Computed values

## LaPdP [P63/mmc]
r2SCAN results
density: 7.24 g/cm³
energy above competing phases: -82 meV/atom
cohesive energy: 5.25 eV/atom
states at Fermi level: 0.16 per eV per atom

## Al17O21N3 [P1]
r2SCAN results
mean electron mass: 0.40 m_e